{"formula": "the reaction SiCl3N(CH3)2* → SiCl2N(CH3)2* + Cl* on Si-terminated C54-TiSi2(111)", "xc": "rev-vdW-DF2", "Si-Cl distance in the transition state (breaking bond) [Å]": 2.37, "magnitude of the transition state's imaginary frequency (rigid slab) [cm-1]": 63, "net Bader charge on the adsorbate in the transition state [e]": -0.34, "zero-point correction to the forward barrier [eV]": -0.06}